Within MS2, a nanosheet of HfSnS2Se2 (uniaxial strain εyy = +2%, y in-plane and ⊥ shortest lattice vector) (remark: doubtful) is found to have an electron affinity (EA) of 6.2 eV. Within HSEsol, a nanosheet of HfTi2Se6 (in-plane uniaxial ε = +2.4%, ⊥ shortest lattice translation, other dimensions kept constant) (remark: doubtful: the step to a band edge, which was taken from another method's bands, may not hold here) is found to have an electron affinity (EA) of 5.2 eV. Within PBEsol+D3(BJ), a sheet of CdBr2 is found to have an electron affinity (EA) of 3.7 eV. Within DFT (r2SCAN), a nanosheet of CrOCl is found to have an electron affinity (EA) of 4.6 eV. A nanosheet of BiSbSeTe2 was studied in PW91 (remark: doubtful), where its electron affinity (EA) equals 4.5 eV. Within DFT (r2SCAN), a sheet of Ta2NiO5 is found to have an electron affinity (EA) of 5.4 eV. A nanosheet of In6Se5S (uniaxial strain εxx = -2%, x ∥ shortest lattice vector) was studied in PBE+D3(BJ) (remark: doubtful), where its electron affinity (EA) equals 4.2 eV. A nanosheet of GaAsSe2Te (lattice parameters set to ScAsSe2Te values) was studied in hybrid DFT (HSE06) (remark: doubtful), where its electron affinity (EA) equals 5.2 eV. Within SCAN, a nanosheet of HfSn2S5Se (in-plane strain: -0.75%, biaxial) (remark: doubtful) is found to have an electron affinity (EA) of 5.6 eV. Within DFT-PBEsol, a nanosheet of GaTe is found to have an electron affinity (EA) of 3.8 eV. Within HSE06@PBE, a sheet of WSeTe is found to have an electron affinity (EA) of 3.1 eV. Within HSE06@PBE, a nanosheet of AgInI2 (uniaxial strain εxx = -0.8%, x ∥ shortest lattice vector) is found to have an electron affinity (EA) of 3.2 eV. Within WC, a nanosheet of CdBi2S4 is found to have an electron affinity (EA) of 5.1 eV. A nanosheet of SnPtSe4 (in-plane strain: -1%, biaxial) was studied in DFT (LDA), where its electron affinity (EA) equals 4.9 eV. A nanosheet of GaS was studied in PBE+D3(BJ), where its electron affinity (EA) equals 3.8 eV. A nanosheet of VOBr was studied in DFT (r2SCAN), where its electron affinity (EA) equals 5.3 eV.